DFT results

We ran MACE-MPA-0 (machine-learned potential) on Al substituting for Ga (next to 6 Ga, 3 Rh, 4 Ru and 1 Sc) in ScRu2RhGa4 (space group R-3m) (1 in 16) and found that its substitution energy is -0.66 eV.